Task: estimate the SevenNet-0+D3(BJ) (machine-learned potential) result for In3GaSe4 in Cm.
Answer: bulk modulus K 32 GPa

Task: estimate the PBE result for Sc4InN5 in Immm.
Answer: bulk modulus K 190 GPa

Q: What does rigid-ion Morse (force field) give for Sn2GeSiO8 in P-1?
A: The bulk modulus K is 247 GPa.

Q: What does PBEsol give for ZrTaC2 in P4/mmm?
A: The bulk modulus K is 289 GPa.

Q: What does MACE-MPA-0 (machine-learned potential) give for ordered PbSe0.375S0.125Te0.5 in R-3m, No. 166?
A: The bulk modulus K is 41 GPa.

Task: estimate the PET-OMat-S (machine-learned potential) result for YScAl3N5 in Cm, No. 8.
Answer: bulk modulus K 183 GPa

Q: What does SevenNet-0+D3(BJ) (machine-learned potential) give for Sn3N4 in P31c, No. 159?
A: The bulk modulus K is 96 GPa.
In the lab, Sn3N4 (γ, spinel, Fd-3m) shows a bulk modulus of 149 GPa (equation of state).

Q: What does MACE-MPA-0 (machine-learned potential) give for K2Y2S3O in Pm, No. 6?
A: The bulk modulus K is 42 GPa.

Task: estimate the PBE result for La2AuZn in P4/mmm, No. 123.
Answer: bulk modulus K 54 GPa

Q: What does PET-OMat-S (machine-learned potential) give for MnCdV2O7 in C2 (remark: not the ground state)?
A: The bulk modulus K is 83 GPa.

Q: What does SevenNet-l3i5 (machine-learned potential) give for ordered CoP0.5As0.5 in Pmn21, No. 31?
A: The bulk modulus K is 159 GPa.

Q: What does PBE+D3(BJ) give for InGaS2 in P-6m2?
A: The bulk modulus K is 31 GPa.

Q: What does SevenNet-l3i5 (machine-learned potential) give for Ta9FeCoS6 in P-6, No. 174?
A: The bulk modulus K is 99 GPa.

Task: estimate the MEAM (force field) result for PdNi in C2/m, No. 12.
Answer: bulk modulus K 188 GPa

Task: estimate the PBEsol result for MgO in Fm-3m.
Answer: bulk modulus K 151 GPa
As measured, it has a bulk modulus of 163 GPa (periclase, adiabatic).

Task: estimate the SevenNet-l3i5 (machine-learned potential) result for SnHfSi2O8 in P-1, No. 2.
Answer: bulk modulus K 208 GPa